Computed values

diffusion of aluminum along a Σ7 (321)[-111] symmetrical tilt grain boundary in face-centered cubic rhodium
functional: r²SCAN
remark: this method missed its lab check
diffusion activation energy along [-111], including any defect formation: 1.90 eV
diffusion activation energy along [1-45], including any defect formation: 1.90 eV
change in diffusion activation energy from bulk to boundary (direction of lowest activation energy): -1.57 eV
activation enthalpy of s·δ·D_gb relative to volume diffusion, lowest-energy direction: -1.68 eV